| Formula | Symmetry | System | Method | Remark | Result |
|---|---|---|---|---|---|
| a free-standing (001) film of 6 cation layers cut from polar orthorhombic (Pca21) ZrO2 | - | polar axis c, 1×2 cell, with 2 × (OH⁻ added on the positive face and H⁺ added on the negative face), doped with 2 La for Zr and 1 O vacancy per 53 Å² cell, dopants in the outermost cation layer at the polarization's negative face | one-shot HSE06 on r2SCAN+rVV10 orbitals and geometries | the same calculation in r2SCAN+rVV10 missed its lab check; the doped film is only metastable with the dopants in the middle; includes a rearrangement of a face with the dopants in the middle | segregation energy relative to the film center (negative if favorable) -0.796 eV per La |
| bare W(110) | - | band of the symmetric C-H stretch of CH3 bonded to Si (one mode per cell) at the reacting site after the step SiMe3(NMe2) → SiMe3* + NMe2*, 1.1 nm² cell | DFT-PBEsol | not checked against measurements; the product may have lower forms | out-of-plane IR intensity per cell 6.0 km/mol |
| SiHF* → SiF* + H* on Ir(100) | - | - | RPBE//rev-vdW-DF2 | the saddle is mainly another motion than the bond's breaking | intrinsic activation energy of the surface step, from the adsorbed reactant 0.02 eV |
| TaAl3 | I4/mmm | D022 structure, in tension along [100], other stresses relaxed | DFT-r2SCAN | past the first instability in r2SCAN | strain energy at 13.8% tensile strain 174.9 meV atom⁻¹; strain energy at 14.6% tensile strain 193.9 meV atom⁻¹; strain energy at 15% tensile strain 201.9 meV atom⁻¹; strain energy at 15.6% tensile strain 215.0 meV atom⁻¹; strain energy at 16.2% tensile strain 227.5 meV atom⁻¹; strain energy at 17.5% tensile strain 214.8 meV atom⁻¹ |
| gaseous RuBrCl3 | - | - | ωB97M-V//ωB97X-D3(BJ) | a ground state's spin is unsure | lowest-energy spin multiplicity 1 |
| tetragonal HfSiO4 (hafnium orthosilicate) | #141 | nitrogen-for-oxygen substitution neighboring a silicon-on-hafnium antisite, most stable geometry for each charge state | DFT-HSE06 | the supercell may bias an open shell's anisotropy; it may have changed its form; a charge isn't stable at this strain; not checked against measurements | thermodynamic transition level ε(+1/0) relative to the valence band maximum at a hydrostatic volumetric strain of +1.5% 2.461 eV; ε(+1/0) − E_VBM at +2% biaxial (001) strain 2.565 eV |
| aqueous-phase silicon–carbon bond oxidation of Si(OH)2F-CH3 (a model cluster for a low-dielectric-constant organosilicate) with H2O2 as the oxidant | - | reactants plus 3 explicit H2O, etchant conc. 1 M, multistep oxidative route | ωB97M-V/SMD//B3LYP-D4 | this method missed its lab check; in ωB97M-V/SMD it lies below a neighboring minimum, so is no barrier from that side | Gibbs free energy of the first transition state (Si-O bond formation and H transfer) relative to the separated reactants at 25 °C 62.8 kJ/mol |
| gas-phase protonolysis Ti(CH3CH(CH3)O)4 + N2H4 → Ti(CH3CH(CH3)O)3(NH2NH) + CH3CH(CH3)OH | - | - | ωB97X-D3(BJ) | - | entropy change from separated reactants to the transition state on the singlet potential energy surface at 298 K and 1 bar -194.1 J/(mol K); zero-point vibrational energy contribution to the enthalpy of activation from separated reactants along the singlet path -5.4 kJ/mol |
| amorphous InGaZnO4 with 6.9 OH per nm² | - | band of the symmetric Si-Cl stretch of Cl bonded to Si (the 2nd highest in wavenumber of 3 such; one mode per cell) at the reacting site after the step O-H* + Si2Cl6 → O-Si(SiCl3)Cl2* + HCl (SiCl3 = trichlorosilyl), 1.2 nm² cell | rev-vdW-DF2 | one small patch, and a learned potential made the glass; the product may have lower forms | average interatomic distance in the bonds that stretch 2.069 Å |
| monoclinic (P21/c) HfO2 with Sr on 3.12% of the cation sites, compensating vacancies on 1.56% of the O sites and uncompensated vacancies on 1.56% of the O sites | - | stress-free, one quasi-random Hf31SrO62 cell | DFT-PBEsol | not checked against measurements | shortest edge length of the pseudo-cubic unit cell 5.099 Å; intermediate axis length of the pseudocubic unit cell 5.189 Å; largest pseudocubic lattice parameter 5.269 Å |
| cubic CoSi (cobalt monosilicide) | #198 | V_Si–B complex, B coordinated by 7 Co and 6 Si | RPBE on rescaled r2SCAN geometries | not checked against measurements | interstitial B–vacancy binding energy without zero-point correction (positive = attractive) 3.57 eV; zero-point-corrected vacancy binding energy E_bind of interstitial B (ZPE from r2SCAN, positive when binding is favorable) 3.64 eV |
| amorphous InZnO_x (In/Zn = 2/1) | - | O atom (bonded to 2 In and 2 Zn; 3.50 Å from the defect) at an O vacancy holding two H (charge +2; as one H on metal and a hydroxyl; the missing O was bonded to 1 In and 2 Zn; nearest metals Zn at 1.7 Å, In at 2.1 Å, Zn at 2.5 Å, In at 3.4 Å and In at 3.5 Å) | HSE06 on r2SCAN geometries | such values missed their lab check; a learned potential made the glass | NQCC C_Q for ¹⁷O -3.29 MHz |